Simulation summary

tetragonal V4W3 (I4/mmm) was studied in r2SCAN, where its average DOS within approximately ±0.4 eV of the Fermi level equals 1.021 states/eV per atom.
Within PBEsol, tetragonal La2AuZn4Al3 (P-4m2) is found to have an average DOS within approximately ±0.4 eV of the Fermi level of 0.483 states/eV per atom.